Calculated properties

## C16H12MnN8 (space group C2/c, no. 15)
r2SCAN+rVV10 results
computed band gap: 2.21 eV

## K3PdCl5 (potassium palladium chloride) (space group P4/mbm, no. 127)
HSE06 results
computed band gap: 3.16 eV

## C7H4N2O2 (space group P2_12_12_1, no. 19)
HSE06 results
computed band gap: 3.74 eV

## Ba3MnTi2O9 (barium manganese titanium oxide) (space group P-3m1, no. 164)
HSE06 results
computed band gap: 2.90 eV

## BaCo2Sn2O7 (barium cobalt tin oxide) (space group C2/m, no. 12)
HSE06 results
computed band gap: 2.21 eV

## Cu2GeSiTe4 (space group Fmm2)
r2SCAN+rVV10 results
computed band gap: 0.00 eV

## C10H24CoN2O16S2 (space group P-1, no. 2)
r2SCAN+U+rVV10 results
computed band gap: 3.45 eV

## MnCrTi(PO4)3 (space group R3c, no. 161)
r2SCAN+U results
computed band gap: 2.47 eV

## K3Bi2PaO9 (potassium bismuth protactinium oxide) (space group P-3m1, no. 164)
HSE06 results
computed band gap: 1.22 eV

## Pb2Cm2O7 (space group Fd-3m)
HSE06 results
computed band gap: 1.61 eV

## intermetallic La6In5Bi (space group Immm, no. 71)
r²SCAN results
computed band gap: 0.00 eV

## MgGeF4 (space group C2)
r2SCAN+rVV10 results
computed band gap: 4.87 eV